{"formula": "Ru(0001) surface carrying 4.0 adsorbed chlorine atoms per nm², with no termination before adsorption", "case": "reaction 1/2 Cl2(g) → Cl(surface), surface area of 0.76 nm² per cell", "xc": "RPBE//r2SCAN+rVV10", "remark": "r2SCAN+rVV10 missed its lab check", "cumulative average reaction energy up to this coverage, starting from zero [eV]": -2.03, "mean energy change of the reaction on going from 1.3 nm⁻² to this coverage [eV]": -2.02}
{"formula": "initially bare RuAl(110), after adsorbing 16.0 Br per nm²", "case": "reaction 1/2 Br2(g) → Br(surface), 1.00 nm² cell", "xc": "rev-vdW-DF2//r2SCAN+rVV10", "remark": "r2SCAN+rVV10 missed its lab check; a rebuilt layer, which a real surface needn't reach; r2SCAN+rVV10's magnetism here may be an artefact", "cumulative average reaction energy up to this coverage, starting from zero [eV]": -1.32, "mean energy change of the reaction on going from 12.0 nm⁻² to this coverage [eV]": -0.48}
{"formula": "amorphous HfO2 with an initial OH coverage of 6.7 nm⁻², after substitution of 3.3 OH/nm² by Br", "case": "reaction OH(surface) + 1/2 Br2(g) → Br(surface) + 1/2 O2(g) + 1/2 H2(g), surface area of 1.20 nm² per cell", "xc": "HSE06//r2SCAN+rVV10", "remark": "not checked against measurements; a rebuilt layer, which a real surface needn't reach; one patch of a glass that a learned potential made", "cumulative average reaction energy up to this coverage, starting from zero [eV]": 1.65}
{"formula": "Al(111) surface carrying 4.8 adsorbed nitrogen atoms per nm², with no termination before adsorption", "case": "reaction N(g) → N(surface), surface area of 0.83 nm² per cell", "xc": "r2SCAN+rVV10", "remark": "this method missed its lab check; a rebuilt layer, which a real surface needn't reach", "cumulative average reaction energy up to this coverage, starting from zero [eV]": -6.53}
{"formula": "initially bare Cu(111), after adsorbing 18.2 F per nm²", "case": "reaction 1/2 F2(g) → F(surface), 0.66 nm² cell", "xc": "r2SCAN+rVV10", "remark": "this method missed its lab check; a rebuilt layer, which a real surface needn't reach", "cumulative average reaction energy up to this coverage, starting from zero [eV]": -2.89, "mean energy change of the reaction on going from 13.7 nm⁻² to this coverage [eV]": -2.62}
{"formula": "initially clean Ge(100)-p(2×2) with buckled dimers after adsorption of 4.7 F atoms per nm²", "case": "reaction F(g) → F(surface), surface area of 1.28 nm² per cell", "xc": "rev-vdW-DF2//r2SCAN+rVV10", "remark": "r2SCAN+rVV10 missed its lab check on metals", "cumulative average reaction energy up to this coverage, starting from zero [eV]": -4.65}
{"formula": "Si0.5Ge0.5(100), with OH on each dimer's Si and H on its Ge, on alternate sides of the row, after replacing 1.6 OH per nm² by Cl", "case": "reaction OH(surface) + 1/2 Cl2(g) → Cl(surface) + 1/2 O2(g) + 1/2 H2(g), 1.23 nm² cell", "xc": "RPBE//r2SCAN+rVV10", "remark": "r2SCAN+rVV10 missed its lab check on metals; one random arrangement of the alloy", "cumulative average reaction energy up to this coverage, starting from zero [eV]": 1.22}
{"formula": "Ir(111) surface carrying 15.7 adsorbed bromine atoms per nm², with no termination before adsorption", "case": "reaction 1/2 Br2(g) → Br(surface), surface area of 0.76 nm² per cell", "xc": "r2SCAN+rVV10", "remark": "this method missed its lab check; a rebuilt layer, which a real surface needn't reach", "cumulative average reaction energy up to this coverage, starting from zero [eV]": -1.09, "mean energy change of the reaction on going from 11.8 nm⁻² to this coverage [eV]": -0.48}
{"formula": "initially bare Si(100), with buckled dimers (p(2×2)), after adsorbing 10.2 F per nm²", "case": "reaction 1/2 F2(g) → F(surface), 1.18 nm² cell", "xc": "r2SCAN+rVV10", "remark": "this method missed its lab check on metals; a rebuilt layer, which a real surface needn't reach", "cumulative average reaction energy up to this coverage, starting from zero [eV]": -4.68, "mean energy change of the reaction on going from 8.5 nm⁻² to this coverage [eV]": -4.30}
{"formula": "initially bare AlN(10-10), after adsorbing 2.2 F per nm²", "case": "reaction HF(g) → F(surface) + 1/2 H2(g), 0.93 nm² cell", "xc": "rev-vdW-DF2//r2SCAN+rVV10", "remark": "not checked against measurements", "cumulative average reaction energy up to this coverage, starting from zero [eV]": -0.98}
{"formula": "hydroxylated rutile SnO2(110), with 4.7 terminal OH and 4.7 bridging OH per nm², after replacing 2.3 OH per nm² by Cl", "case": "reaction OH(surface) + 1/2 Cl2(g) → Cl(surface) + 1/2 O2(g) + 1/2 H2(g), 1.29 nm² cell", "xc": "HSE06//r2SCAN+rVV10", "remark": "not checked against measurements; sensitive to the slab's thickness", "cumulative average reaction energy up to this coverage, starting from zero [eV]": 1.29}
{"formula": "restructured bare (010)-oriented beta-Ga2O3 surface after exchanging 5.1 × 10¹⁴ O atoms/cm² for 2 Br apiece", "case": "reaction O(surface) + 2 HBr(g) → 2 Br(surface) + H2O(g), surface area of 1.37 nm² per cell", "xc": "r2SCAN+rVV10", "remark": "not checked against measurements; a rebuilt layer, which a real surface needn't reach", "cumulative average reaction energy up to this coverage, starting from zero [eV]": -2.04, "mean energy change of the reaction on going from 2.9 nm⁻² to this coverage [eV]": -1.19}
{"formula": "initially bare wurtzite ZnO(10-10), after replacing 0.7 O per nm² by 2 Cl each", "case": "reaction O(surface) + Cl2(g) → 2 Cl(surface) + 1/2 O2(g), 1.34 nm² cell", "xc": "r2SCAN+rVV10", "remark": "not checked against measurements", "cumulative average reaction energy up to this coverage, starting from zero [eV]": -1.96}
{"formula": "rearranged form of amorphous Si3N4 with NH2 and NH, after replacing 1.7 NH2 per nm² by Br", "case": "reaction NH2(surface) + 1/2 Br2(g) → Br(surface) + 1/2 N2(g) + H2(g), 1.16 nm² cell", "xc": "rev-vdW-DF2//r2SCAN+rVV10", "remark": "not checked against measurements; its edge-sharing tetrahedra may be unusually reactive; one patch of a glass that a learned potential made", "cumulative average reaction energy up to this coverage, starting from zero [eV]": -0.04}
{"formula": "Ni(111) surface carrying 1.6 adsorbed sulfur atoms per nm², with no termination before adsorption", "case": "reaction H2S(g) → S(surface) + H2(g), surface area of 0.62 nm² per cell", "xc": "r2SCAN+rVV10", "remark": "this method missed its lab check; its electronic state is in doubt", "cumulative average reaction energy up to this coverage, starting from zero [eV]": -2.03}
{"formula": "4H-SiC(0001), with one H on each top Si atom, after adsorbing 12.2 O per nm²", "case": "reaction O(g) → O(surface), surface area of 0.98 nm² per cell", "xc": "RPBE//r2SCAN+rVV10", "remark": "r2SCAN+rVV10 missed its lab check on metals; a rebuilt layer, which a real surface needn't reach; on the hexagonally stacked one of this polytype's two terraces", "cumulative average reaction energy up to this coverage, starting from zero [eV]": -6.70}